We ran DFT-r2SCAN on As dopant at the coincident-lattice interphase boundary between Cu(111) and body-centred cubic Ta(110) (one solute atom per 0.78 nm², matched at 14:10 surface cells, rotated by 10.2°, Ta strained by 3.1% and -2.7%) (remark: not checked against measurements; an idealized interface, with no sites tried inside the Ta; the conductor would break within itself first) and found that its free-surface segregation energy from a substitutional site in bulk Cu (negative if bound) (solute on the Cu fracture surface) is -1.29 eV.
We ran DFT-r2SCAN on Nb solute atom at the [1-10]-axis Σ11 symmetric tilt CSL boundary on the (113) plane of fcc Cu (one solute atom per 0.85 nm²) (remark: not checked against measurements) and found that its free-surface segregation energy from a substitutional site in bulk Cu (negative if bound) (solute left where the cleavage finds it) is 0.52 eV.